First-principles data

Q: What does r2SCAN+rVV10 give for the reaction O-H* + HfCp2Me2 → O-Hf(C5H5)2Me* + CH4 (HfCp2Me2 = bis(cyclopentadienyl)dimethylhafnium) at a full inhibitor layer of acetylacetone (enol) (bound by Hacac + OH* → C5H7O2* + H2O; 3.3 per nm²) on a-HfO2 with an OH site density of 6.7 sites/nm² (1.19 nm² cell) (remark: not checked against measurements; a surface atom is drawn up, over an unknown barrier; one patch of a glass that a learned potential made)?
A: The ΔEr for non-interacting reactants going to non-interacting products is -0.16 eV.

Q: What does r2SCAN+rVV10 give for the reaction AlMe2(OiPr) → AlMe(OiPr)* + Me* (AlMe2(OiPr) = isopropoxodimethylaluminium) at a full inhibitor layer of (dimethylamino)trimethylsilane (bound by SiMe3(NMe2) → SiC5H14N* + ½ H2; 1.9 per nm²), less one molecule per cell, on bare Ru(0001) (1.57 nm² cell) (remark: not checked against measurements)?
A: The reaction energy from the separated reactants to the adsorbed products is -2.93 eV.

Task: estimate the RPBE//rev-vdW-DF2 result for the reaction Ru(OH)* → Ru* + OH* on Ru/Si-terminated CsCl-type RuSi(110) (remark: this method puts whole depositions too far uphill).
Answer: reaction energy E_rxn, non-interacting separate adsorbates 0.37 eV

Q: What does RPBE//rev-vdW-DF2 give for Co(CH2CHCH2)(a) → Co(CH2CHCH)(a) + H(a) on the Si-terminated (111) face of CoSi2 (remark: this method puts whole depositions too far uphill)?
A: The reaction energy E_rxn, non-interacting separate adsorbates is 0.57 eV.

Task: estimate the RPBE//rev-vdW-DF2 result for *RhH(PF3)3 → *Rh(PF3)3 + *H over Rh(111) (remark: this method puts whole depositions too far uphill; a bond is so stretched that an adsorbate may be little more than its pieces).
Answer: reaction energy E_rxn, non-interacting separate adsorbates -0.18 eV

Q: What does rev-vdW-DF2 give for *CH2CNH → *CH2CN + *H over Cu(111) (remark: not checked against measurements)?
A: The reaction energy E_rxn, non-interacting separate adsorbates is -0.04 eV.

Q: What does rev-vdW-DF2 give for the dissociation of adsorbed SiH2 into adsorbed SiH and H on the Co/Si-terminated CoSi(100) surface (remark: not checked against measurements)?
A: The reaction energy E_rxn, non-interacting separate adsorbates is 0.24 eV.

Task: estimate the optB88-vdW//r2SCAN+rVV10 result for the reaction N-H* + MoO2(acac)2 → N-MoO2(acac)* + Hacac (MoO2(acac)2 = bis(acetylacetonato)dioxomolybdenum) on amorphous Si3N4 with 4.3 NH2 and 4.3 NH per nm² (2.33 nm² cell) (remark: not checked against measurements; its edge-sharing tetrahedra may be unusually reactive; one patch of a glass that a learned potential made; the slab has a lower form).
Answer: reaction energy from the separated reactants to the adsorbed products -1.00 eV, ΔEr for non-interacting reactants going to non-interacting products -0.16 eV and product desorption energy 0.84 eV

Q: What does r2SCAN+rVV10//rev-vdW-DF2 give for the reaction NH3* + I* → NH2* + HI* on N-terminated ε-TaN(10-11) (remark: not checked against measurements)?
A: The reaction energy E_rxn, non-interacting separate adsorbates is 1.41 eV.

Task: estimate the rev-vdW-DF2 result for the CCHCHCC* fragmentation step giving CHCC* + CHC* on a NiAl(110) slab with an Al/Ni mixed termination (remark: not checked against measurements).
Answer: reaction energy E_rxn, non-interacting separate adsorbates 0.85 eV

Task: estimate the rev-vdW-DF2//r2SCAN+rVV10 result for the reaction Mo(CO)6 → Mo(CO)5* + CO at a full inhibitor layer of HCOOH (bound by HCOOH + OH* → CHO2* + H2O; 4.5 per nm²) on a-Al2O3 with an OH site density of 7.2 sites/nm² (1.11 nm² cell) (remark: not checked against measurements; one patch of a glass that a learned potential made; the slab has a lower form).
Answer: reaction energy from the separated reactants to the adsorbed products 1.61 eV and ΔEr for non-interacting reactants going to non-interacting products 1.77 eV

Q: What does optB88-vdW//rev-vdW-DF2 give for the reaction MoO(EtCp)* → Mo(EtCp)* + O* on Mo(110) (remark: this method puts whole depositions too far uphill)?
A: The reaction energy E_rxn, non-interacting separate adsorbates is 0.07 eV.